Computed values

Formula, Symmetry, System, Theory, Result
Cl6Fr2Te, Fm-3m, -, CAM-B3LYP, optical absorption threshold at 10 per micron 6.334 eV; optical reflectance for 589 nm light 7.694 %; index of refraction at 589 nm 1.768; imaginary part of the refractive index at 589 nm 0.000; index of refraction at 193 nm 2.714; imaginary part of the refractive index at 193 nm 0.315
AsBiCa2OSr2, I4mm, -3% biaxial strain in the (110) plane, r²SCAN, optical absorption threshold at 10 per micron 2.377 eV; optical reflectance for 589 nm light 27.98 %; index of refraction at 589 nm 3.228; index of refraction at 193 nm 1.487; imaginary part of the refractive index at 193 nm 1.927